Computed values

With GGA-PBEsol, we obtain for a neutral vacancy on the Sn sublattice in hexagonal Mg$_{3}$Ag$_{3}$Sn [P6$_{3}$/m, no. 176] (28-atom supercell) a D(E) averaged from about 0.4 eV below to about 0.4 eV above E$_{F}$ of 0.330 states/eV per atom.

With r²SCAN+D3(BJ)-ATM, we obtain for monoclinic Ag$_{2}$GeS$_{3}$ [Cc, no. 9] an electron effective mass m* of 0.16 m₀.

With HSE, we obtain for monoclinic NbW$_{5}$Mo$_{2}$ [C2/m, no. 12] a D(E) averaged from about 0.4 eV below to about 0.4 eV above E$_{F}$ of 0.350 states/eV per atom.

With r²SCAN, we obtain for C substituting for Ge in SnGeSi [I-4m2] (25% C) a lattice constant a of 4.028 Å, a unit-cell edge length c of 17.08 Å, a mean dopant-site bond length (CN = 4) of 2.142 Å and a relative change in volume per atom of -9.730 %.

With MACE-MPA-0 (machine-learned potential), we obtain for Ag2CuSnSe4 [I-4] an average volume per atom of 26.4 Å^3/atom.

With HSE, we obtain for a neutral vacancy on the Cu sublattice (site 2 of 2) in monoclinic LaPd$_{6}$Cu$_{6}$ [C2/m, no. 12] (26-atom supercell) a D(E) averaged from about 0.4 eV below to about 0.4 eV above E$_{F}$ of 0.223 states/eV per atom.

Calculations on the (110) surface of ZrTa2NbN4 [P4mm] (4.4 Å film) with GGA-PBEsol yield a D(E) averaged from about 0.2 eV below to about 0.2 eV above E$_{F}$ of 0.646 states/eV per atom.

Calculations on monoclinic SrPbCdO$_{2}$Cl$_{2}$ [Cm, no. 8] with r²SCAN yield a lattice constant a of 12.24 Å, a lattice constant b of 3.887 Å and a unit-cell edge length c of 7.506 Å.

With SCAN+rVV10, we obtain for GaGeTe3 [P-31m] an average volume per atom of 29.9 Å^3/atom.

Calculations on a two-dimensional crystal of rhombohedral As (3-layer-thick film) with HSE06+D3(BJ) (remark: doubtful) yield a vacuum work function of 4.19 eV. When As (R-3m) is measured, the work function is 4.8 eV.

Calculations on the orthorhombic MnFe$_{5}$Co$_{2}$ (010) surface [Cmm2, no. 35] (3.9 Å slab) with r²SCAN (remark: doubtful) yield a surface energy σ of 2.34 J/m^2.

Calculations on the trigonal Ag$_{4}$CuIn$_{3}$ (11$\bar{2}$0) surface [P3m1, no. 156] (4.6 Å slab) with DFT-LDA (remark: doubtful: it includes the strain energy of another functional's geometry) yield a surface energy σ of 1.07 J/m^2.

With HSE, we obtain for O-site P in rhombohedral Li$_{8}$IrO$_{6}$ [R$\bar{3}$, no. 148] (16.7% P substitution) a D(E) averaged from about 0.4 eV below to about 0.4 eV above E$_{F}$ of 0.003 states/eV per atom, a net spin magnetic moment per cell of 2 Bohr magnetons and a highest spin moment of any atom of 0.564 Bohr magnetons.

Calculations on the (100) surface of SrCu2SiS4 [I-42m] (12.3 Å film) with HSE yield a valence band maximum below the vacuum level of 5.60 eV.

With SCAN, we obtain for the neutral C interstitial in PdCoO$_{2}$ delafossite (vs. pure elements, 28 atoms/cell) (remark: doubtful: it includes the strain energy of another functional's geometry) a formation energy of 3.73 eV.

Calculations on neutral Ca on the Al site in hexagonal CaCu$_{2}$Al [P6$_{3}$/mmc, no. 194] (32-atom supercell) with r²SCAN+D4 yield a D(E) averaged from about 0.4 eV below to about 0.4 eV above E$_{F}$ of 0.443 states/eV per atom.

Calculations on Ta-site Mn in trirutile-type NiTa$_{2}$O$_{6}$ (1 out of 8) with r²SCAN-L (remark: doubtful: it includes the strain energy of another functional's geometry) yield a ΔE$_{sub}$ of 5.29 eV.

Calculations on the monoclinic VGe$_{2}$O$_{6}$ (001) surface [C2/c, no. 15] (5.2 Å slab) with HSE (remark: doubtful) yield a valence band maximum below the vacuum level of 6.15 eV.

With BEEF-vdW, we obtain for a (110) slab of MnAu$_{8}$Cu$_{2}$ (slab thickness of about 8 Å, surface indexed in the ordered cell) a magnetization M of 0.39 μ_B/atom.

With r²SCAN+D3(BJ)-ATM, we obtain for the tetragonal BaAgGa$_{3}$ (100) surface [I4mm, no. 107] (9.0 Å slab) (remark: doubtful) a D(E) averaged from about 0.2 eV below to about 0.2 eV above E$_{F}$ of 0.574 states/eV per atom.

Calculations on a two-dimensional crystal of monoclinic HfZrS$_{2}$Se$_{2}$ [C2/m, no. 12] (number of layers: 1) with PET-OMAD-S+D3(BJ) (machine-learned potential) yield a cleaving energy of 0.69 J/m^2.

With MACE-MPA-0 (machine-learned potential), we obtain for tetragonal Ag$_{5}$Cu$_{4}$ [I4/mmm, no. 139] an elastic tensor component C$_{44}$ of 51.12 GPa, a VRH Poisson's ratio of 0.367, a polycrystalline longitudinal elastic wave velocity v$_{l}$ of 3.714 km s⁻¹, a transverse sound velocity v$_{t}$ of the polycrystalline aggregate of 1.701 km s⁻¹ and a Θ$_{D}$ (elastic) of 229.4 K.

With RPA@PBEsol, we obtain for tetragonal CoPtAl$_{2}$ [P4/mmm, no. 123] (remark: doubtful: it includes the strain energy of another functional's geometry) an alloy formation enthalpy from the Pm$\bar{3}$m parent compounds CoAl and PtAl of -4.033 meV atom⁻¹.

With r²SCAN, we obtain for Cu-site Pb in tetragonal Cu$_{2}$ZnGeTe$_{4}$ [I$\bar{4}$2m, no. 121] (1 out of 8) a lattice constant a of 6.124 Å, a unit-cell edge length c of 12.20 Å, a mean dopant-site bond length (CN = 4) of 3.033 Å and a relative change in volume per atom of 5.045 %.

With DFT-LDA, we obtain for the tetragonal TlHF$_{2}$ (100) surface [I4/mcm, no. 140] (8.8 Å slab) an electron affinity (EA) of 3.67 eV.

Calculations on ZrAuZn2 [F-43m] with GGA-PBEsol yield an elastic tensor component C$_{44}$ of 46.48 GPa, a VRH Poisson's ratio of 0.407, a polycrystalline longitudinal elastic wave velocity v$_{l}$ of 3.996 km s⁻¹, a transverse sound velocity v$_{t}$ of the polycrystalline aggregate of 1.581 km s⁻¹ and a Θ$_{D}$ (elastic) of 209.2 K.

Calculations on the (100) surface of NaLiZnO2 [C2/m] (5.3 Å film) with HISS yield an electron affinity (EA) of 1.30 eV.

With r²SCAN, we obtain for the tetragonal Mg$_{5}$Y (101) surface [P4/mmm, no. 123] (10.0 Å slab) a vacuum work function of 3.65 eV.

With GGA-PBEsol, we obtain for tetragonal Ti$_{4}$NbN$_{4}$ [I4/m, no. 87] a D(E) averaged from about 0.2 eV below to about 0.2 eV above E$_{F}$ of 0.487 states/eV per atom, a modulus of rigidity (Hill average) of 153.7 GPa, a Hill-averaged Young's modulus of 386.3 GPa, an elastic tensor component C$_{11}$ of 513.2 GPa, an elastic tensor component C$_{12}$ of 145.2 GPa and an elastic tensor component C$_{13}$ of 150.2 GPa.

With r²SCAN, we obtain for rhombohedral Sr$_{2}$CaP$_{2}$O$_{8}$ [R$\bar{3}$m, no. 166] a bulk modulus B$_{0}$ of 102 GPa.

With r²SCAN, we obtain for a neutral Rb vacancy (next to 4 S and 2 Se) in Rb3TaS2Se2 [Fmm2] (32-atom cell) a net spin magnetic moment per cell of 0.930 Bohr magnetons and a highest spin moment of any atom of 0.098 Bohr magnetons.

Calculations on orthorhombic In$_{2}$BiTe [Cmcm, no. 63] with GGA-PBEsol yield a calculated band-gap energy of 0.00 eV.